Simulation summary

At the r2SCAN+rVV10 level, zinc-blende CdTe in F-43m (no spin) shows a density of 5.72 g/cm³ and a cohesive energy of 2.42 eV/atom. Experimentally, CdTe (zincblende, F-43m) has a density of 5.87 g/cm³ and a cohesive energy of 2.08 eV per atom.
At the r2SCAN level, Ga8RhTa7F48 in #1 shows a density of 4.27 g/cm³, an energy above competing phases of 149 meV/atom and a cohesive energy of 4.91 eV/atom.
According to r2SCAN+rVV10, Th5GeSb4 in #87 has a density of 9.14 g/cm³, an energy above competing phases of 9 meV/atom, a cohesive energy of 5.76 eV/atom and a states at Fermi level of 0.65 per eV per atom.
At the r2SCAN+rVV10 level, palladium thiophosphate (Pd3P2S8) in #164 shows a density of 3.57 g/cm³, an energy above competing phases of -42 meV/atom and a cohesive energy of 3.83 eV/atom.
At the r2SCAN level, CaZrNi2As2 in #164 shows a density of 6.30 g/cm³, an energy above competing phases of -21 meV/atom, a cohesive energy of 4.77 eV/atom and a states at Fermi level of 0.37 per eV per atom.
According to r2SCAN, TlMo6S8 in #148 has a density of 5.82 g/cm³, an energy above competing phases of 34 meV/atom, a cohesive energy of 4.72 eV/atom and a states at Fermi level of 0.62 per eV per atom.
At the r2SCAN level, Ba2ZnV2O8 in P21/c shows a density of 4.79 g/cm³, an energy above competing phases of -6 meV/atom and a cohesive energy of 5.73 eV/atom.
At the r2SCAN level, Ba2ThO4 in #55 shows a density of 7.01 g/cm³, an energy above competing phases of -20 meV/atom and a cohesive energy of 6.45 eV/atom.
According to r2SCAN+rVV10, Ga8BiAs7 in #216 has a density of 5.70 g/cm³, an energy above competing phases of 37 meV/atom and a cohesive energy of 3.36 eV/atom.
According to r2SCAN, Sn(SO3)2 in Pa-3 (no spin) has a density of 3.62 g/cm³ and a cohesive energy of 4.25 eV/atom.
At the r2SCAN level, strontium molybdenum trioxide (SrMoO3) in #62 shows a density of 6.09 g/cm³, an energy above competing phases of -9 meV/atom, a cohesive energy of 5.83 eV/atom and a states at Fermi level of 0.30 per eV per atom. Measurements on SrMoO3 (perovskite, Pm-3m) find a density of 6.12 g/cm³ (from unit-cell volume).
According to r2SCAN, Ti5VRh6 in Immm has a density of 8.61 g/cm³, an energy above competing phases of -2 meV/atom, a cohesive energy of 5.84 eV/atom and a states at Fermi level of 0.59 per eV per atom.
At the r2SCAN+rVV10 level, Ti3AlB4 in #187 shows a density of 4.17 g/cm³, an energy above competing phases of 14 meV/atom, a cohesive energy of 6.41 eV/atom and a states at Fermi level of 0.28 per eV per atom.
At the r2SCAN+rVV10 level, BaCaBi3 in Pnna shows a density of 7.66 g/cm³, an energy above competing phases of 12 meV/atom, a cohesive energy of 3.27 eV/atom and a states at Fermi level of 0.24 per eV per atom.
According to r2SCAN+rVV10, InAsSe in #62 has a density of 5.56 g/cm³, an energy above competing phases of 41 meV/atom and a cohesive energy of 3.22 eV/atom.
At the r2SCAN+rVV10 level, PtGeSe in Pca21 shows a density of 10.45 g/cm³, an energy above competing phases of -201 meV/atom and a cohesive energy of 4.92 eV/atom. Experimentally, it has a density of 10.57 g/cm³ (X-ray density).
According to r2SCAN, Hf4ZrC4 in #12 has a density of 11.21 g/cm³, an energy above competing phases of 17 meV/atom, a cohesive energy of 7.88 eV/atom and a states at Fermi level of 0.23 per eV per atom.
According to PBEsol, LiBa3Mg in Pmc21 has a density of 3.25 g/cm³, an energy above competing phases of 52 meV/atom and a states at Fermi level of 1.36 per eV per atom.
At the PBEsol level, V2GeN in P63/mmc shows a density of 6.89 g/cm³, an energy above competing phases of 17 meV/atom and a states at Fermi level of 0.94 per eV per atom.
According to r2SCAN, Ni40B16S in #1 (ISPIN = 1) has a density of 8.14 g/cm³, a cohesive energy of 5.30 eV/atom and a states at Fermi level of 0.434 per eV per atom.
At the r2SCAN level, Cd2ZnTe3 in #9 shows a density of 5.67 g/cm³, an energy above competing phases of 5 meV/atom and a cohesive energy of 2.30 eV/atom.
According to r2SCAN+rVV10, TeSe3O in #1 has a density of 4.94 g/cm³, an energy above competing phases of 111 meV/atom and a cohesive energy of 2.92 eV/atom.
At the r2SCAN level, Bi7WSi8O28 in #1 shows a density of 6.61 g/cm³, an energy above competing phases of 117 meV/atom and a cohesive energy of 5.43 eV/atom.
At the r2SCAN level, Ti16Ge8Si24C in #1 (ISPIN = 1) shows a density of 4.85 g/cm³, a cohesive energy of 5.01 eV/atom and a states at Fermi level of 0.311 per eV per atom.
At the r2SCAN+rVV10 level, Cd3BeTe4 in I-42m shows a density of 5.73 g/cm³, an energy above competing phases of 15 meV/atom and a cohesive energy of 2.72 eV/atom.
According to r2SCAN, wurtzite indium mononitride in #186 has a density of 6.86 g/cm³ and a cohesive energy of 3.69 eV/atom. When it is measured, the density is 6.81 g/cm³ (298 K) and the cohesive energy is 3.86 eV per atom (heats of formation).
At the LDA level, Tc3NiP4 in #6 shows a density of 7.75 g/cm³, an energy above competing phases of -26 meV/atom and a states at Fermi level of 0.29 per eV per atom.
At the r2SCAN level, cinnabar-type HgSe in P3221 shows a density of 8.34 g/cm³, an energy above competing phases of -155 meV/atom and a cohesive energy of 1.76 eV/atom. Experimentally, HgSe (F-43m) has a density of 8.25 g/cm³ (300 K) and a cohesive energy of 1.82 eV per atom (298 K).
According to r2SCAN, Ti4TaAl3 in #123 has a density of 5.75 g/cm³, an energy above competing phases of 35 meV/atom, a cohesive energy of 5.01 eV/atom and a states at Fermi level of 0.48 per eV per atom.
According to r2SCAN+U, Ba15Cu8ScO24 in #1 has a density of 6.11 g/cm³ and an energy above competing phases of 43 meV/atom.
According to r2SCAN+rVV10, calcium ferrite-type NaScTiO4 has a density of 3.87 g/cm³, an energy above competing phases of 22 meV/atom and a cohesive energy of 6.37 eV/atom.
At the r2SCAN level, LiGdO2 in #62 shows a density of 6.30 g/cm³, an energy above competing phases of -1 meV/atom and a cohesive energy of 5.89 eV/atom.